DFT results

Calculations on Al2Ta6O11 in P-3m1 (temperature: 300) with Boltzmann equation in r2SCAN yield a directionally averaged lattice thermal conductivity κ_L at 300 K from the r2SCAN phonon BTE of 26.04 W/m-K, a lattice thermal conductivity along the least conductive direction at 300 K (BTE, r2SCAN) of 18.13 W/m-K, a highest-to-lowest directional ratio of lattice thermal conductivity κ_l at 300 K obtained by solving the BTE with r2SCAN force constants of 1.65, an average relative linewidth ⟨Γ/ω⟩ at 300 K from the r2SCAN phonon Boltzmann equation of 0.80 % and a coherence fraction κ_C/(κ_P + κ_C) at 300 K from r2SCAN BTE calculations of 0.80 %. Calculations on CaPd3O6 in Cmmm (temperature: 300) with Boltzmann equation in r2SCAN yield a directionally averaged lattice thermal conductivity κ_L at 300 K from the r2SCAN phonon BTE of 40.37 W/m-K, a lattice thermal conductivity along the least conductive direction at 300 K (BTE, r2SCAN) of 35.03 W/m-K, a highest-to-lowest directional ratio of lattice thermal conductivity κ_l at 300 K obtained by solving the BTE with r2SCAN force constants of 1.26, an average relative linewidth ⟨Γ/ω⟩ at 300 K from the r2SCAN phonon Boltzmann equation of 0.60 % and a coherence fraction κ_C/(κ_P + κ_C) at 300 K from r2SCAN BTE calculations of 0.52 %. With Boltzmann equation in r2SCAN+rVV10, we obtain for VRhGe in #216 (temperature: 300, grain: 20) a directionally averaged lattice thermal conductivity κ_L at 300 K from the r2SCAN phonon BTE of 29.79 W/m-K, a lattice thermal conductivity along the least conductive direction at 300 K (BTE, r2SCAN) of 29.79 W/m-K, a highest-to-lowest directional ratio of lattice thermal conductivity κ_l at 300 K obtained by solving the BTE with r2SCAN force constants of 1.00, an average relative linewidth ⟨Γ/ω⟩ at 300 K from the r2SCAN phonon Boltzmann equation of 0.31 %, a coherence fraction κ_C/(κ_P + κ_C) at 300 K from r2SCAN BTE calculations of 0.66 % and a direction-averaged lattice thermal conductivity κ_L for 20 nm grains at 300 K from dispersion-corrected r2SCAN of 6.96 W/m-K. With Boltzmann equation in r2SCAN, we obtain for AgCuB2Se4 in #82 (temperature: 300) a directionally averaged lattice thermal conductivity κ_L at 300 K from the r2SCAN phonon BTE of 1.81 W/m-K, a lattice thermal conductivity along the least conductive direction at 300 K (BTE, r2SCAN) of 1.77 W/m-K, a highest-to-lowest directional ratio of lattice thermal conductivity κ_l at 300 K obtained by solving the BTE with r2SCAN force constants of 1.04, an average relative linewidth ⟨Γ/ω⟩ at 300 K from the r2SCAN phonon Boltzmann equation of 3.03 % and a coherence fraction κ_C/(κ_P + κ_C) at 300 K from r2SCAN BTE calculations of 11.05 %. With Boltzmann equation in r2SCAN, we obtain for Mg2GeO4 in I-42d (temperature: 300) a directionally averaged lattice thermal conductivity κ_L at 300 K from the r2SCAN phonon BTE of 14.65 W/m-K, a lattice thermal conductivity along the least conductive direction at 300 K (BTE, r2SCAN) of 14.53 W/m-K, a highest-to-lowest directional ratio of lattice thermal conductivity κ_l at 300 K obtained by solving the BTE with r2SCAN force constants of 1.02, an average relative linewidth ⟨Γ/ω⟩ at 300 K from the r2SCAN phonon Boltzmann equation of 1.00 % and a coherence fraction κ_C/(κ_P + κ_C) at 300 K from r2SCAN BTE calculations of 4.00 %. With Boltzmann equation in r2SCAN, we obtain for Ba3Pd2S in #65 (temperature: 300) (remark: without scattering by electrons; metallic, and in good metals electrons carry most of the heat; the lattice part leaves out scattering by electrons, so may be too high) a directionally averaged lattice thermal conductivity κ_L at 300 K from the r2SCAN phonon BTE of 0.93 W/m-K, a lattice thermal conductivity along the least conductive direction at 300 K (BTE, r2SCAN) of 0.56 W/m-K and a highest-to-lowest directional ratio of lattice thermal conductivity κ_l at 300 K obtained by solving the BTE with r2SCAN force constants of 2.01. With Boltzmann equation in r2SCAN+rVV10, we obtain for ordered Mg0.5Zn0.5S in #115 (temperature: 300) a directionally averaged lattice thermal conductivity κ_L at 300 K from the r2SCAN phonon BTE of 17.96 W/m-K, a minimum over directions of the lattice thermal conductivity (LTC) at 300 K using r²SCAN with a dispersion correction of 15.5 W/m-K, a highest-to-lowest directional ratio of lattice thermal conductivity κ_l at 300 K obtained by solving the BTE with r2SCAN force constants of 1.24, an average relative linewidth ⟨Γ/ω⟩ at 300 K from the r2SCAN phonon Boltzmann equation of 1.00 % and a coherence fraction κ_C/(κ_P + κ_C) at 300 K from r2SCAN BTE calculations of 0.54 %. With Boltzmann equation in r2SCAN+rVV10, we obtain for Ba2CeThAs4 in #74 (temperature: 300) a directionally averaged lattice thermal conductivity κ_L at 300 K from the r2SCAN phonon BTE of 5.61 W/m-K, a lattice thermal conductivity along the least conductive direction at 300 K (BTE, r2SCAN) of 5.25 W/m-K, a highest-to-lowest directional ratio of lattice thermal conductivity κ_l at 300 K obtained by solving the BTE with r2SCAN force constants of 1.17, an average relative linewidth ⟨Γ/ω⟩ at 300 K from the r2SCAN phonon Boltzmann equation of 0.66 % and a coherence fraction κ_C/(κ_P + κ_C) at 300 K from r2SCAN BTE calculations of 2.49 %. Calculations on ordered RbNaSnSbBr0.5Cl0.5 in #160 (temperature: 300) with Boltzmann equation in r2SCAN+rVV10 yield a directionally averaged lattice thermal conductivity κ_L at 300 K from the r2SCAN phonon BTE of 0.89 W/m-K, a lattice thermal conductivity along the least conductive direction at 300 K (BTE, r2SCAN) of 0.57 W/m-K, a highest-to-lowest directional ratio of lattice thermal conductivity κ_l at 300 K obtained by solving the BTE with r2SCAN force constants of 1.85, an average relative linewidth ⟨Γ/ω⟩ at 300 K from the r2SCAN phonon Boltzmann equation of 5.58 % and a coherence fraction κ_C/(κ_P + κ_C) at 300 K from r2SCAN BTE calculations of 13.24 %. Calculations on Sn3As4 in #215 (temperature: 300) with Boltzmann equation in r2SCAN+rVV10 yield a directionally averaged lattice thermal conductivity κ_L at 300 K from the r2SCAN phonon BTE of 9.51 W/m-K, a lattice thermal conductivity along the least conductive direction at 300 K (BTE, r2SCAN) of 9.51 W/m-K, a highest-to-lowest directional ratio of lattice thermal conductivity κ_l at 300 K obtained by solving the BTE with r2SCAN force constants of 1.00, an average relative linewidth ⟨Γ/ω⟩ at 300 K from the r2SCAN phonon Boltzmann equation of 0.50 % and a coherence fraction κ_C/(κ_P + κ_C) at 300 K from r2SCAN BTE calculations of 1.00 %. Calculations on GaSiSe in #166 (temperature: 300) with Boltzmann equation in r2SCAN+rVV10 yield a directionally averaged lattice thermal conductivity κ_L at 300 K from the r2SCAN phonon BTE of 23.87 W/m-K, a lattice thermal conductivity along the least conductive direction at 300 K (BTE, r2SCAN) of 2.14 W/m-K, a r2SCAN+rVV10 anisotropy ratio (max/min) of the lattice thermal conductivity at 300 K of 16.3, a mean relative phonon linewidth at 300 K (dispersion-corrected r2SCAN) of 0.6 % and a coherence fraction κ_C/(κ_P + κ_C) at 300 K from r2SCAN BTE calculations of 0.20 %. Calculations on AlWSi2ON4F in #160 (temperature: 300) with Boltzmann equation in r2SCAN+rVV10 yield a directionally averaged lattice thermal conductivity κ_L at 300 K from the r2SCAN phonon BTE of 39.35 W/m-K, an average relative linewidth ⟨Γ/ω⟩ at 300 K from the r2SCAN phonon Boltzmann equation of 8.00 % and a coherence fraction κ_C/(κ_P + κ_C) at 300 K from r2SCAN BTE calculations of 0.89 %. With Boltzmann equation in r2SCAN+rVV10, we obtain for LiBSe2 in #122 (temperature: 300) a directionally averaged lattice thermal conductivity κ_L at 300 K from the r2SCAN phonon BTE of 10.43 W/m-K, a minimum over directions of the lattice thermal conductivity (LTC) at 300 K using r²SCAN with a dispersion correction of 10 W/m-K, a highest-to-lowest directional ratio of lattice thermal conductivity κ_l at 300 K obtained by solving the BTE with r2SCAN force constants of 1.12, an average relative linewidth ⟨Γ/ω⟩ at 300 K from the r2SCAN phonon Boltzmann equation of 1.30 % and a coherence fraction κ_C/(κ_P + κ_C) at 300 K from r2SCAN BTE calculations of 2.00 %. With Boltzmann equation in r2SCAN, we obtain for ordered In0.75Al1.25O3 in #230 (temperature: 300) a directionally averaged lattice thermal conductivity κ_L at 300 K from the r2SCAN phonon BTE of 3.38 W/m-K, a lattice thermal conductivity along the least conductive direction at 300 K (BTE, r2SCAN) of 3.38 W/m-K, a highest-to-lowest directional ratio of lattice thermal conductivity κ_l at 300 K obtained by solving the BTE with r2SCAN force constants of 1.00, a mean relative phonon linewidth at 300 K (r2SCAN) of 3.1 % and a relative coherence contribution to the lattice thermal conductivity at 300 K (r2SCAN) of 42 %. Calculations on LaSiAsP2 in #33 (temperature: 300) with Boltzmann equation in r2SCAN yield a directionally averaged lattice thermal conductivity κ_L at 300 K from the r2SCAN phonon BTE of 4.17 W/m-K, a mean relative phonon linewidth at 300 K (r2SCAN) of 0.8 % and a coherence fraction κ_C/(κ_P + κ_C) at 300 K from r2SCAN BTE calculations of 4.17 %. Calculations on CaBi2O6 in #136 (temperature: 300, grain: 50) with Boltzmann equation in r2SCAN (remark: without scattering by electrons) yield a directionally averaged lattice thermal conductivity κ_L at 300 K from the r2SCAN phonon BTE of 8.57 W/m-K, a lattice thermal conductivity along the least conductive direction at 300 K (BTE, r2SCAN) of 8.20 W/m-K, a highest-to-lowest directional ratio of lattice thermal conductivity κ_l at 300 K obtained by solving the BTE with r2SCAN force constants of 1.07 and a r²SCAN κ_l,avg at T = 300 K and grain size d = 50 nm of 4.4 W/m-K.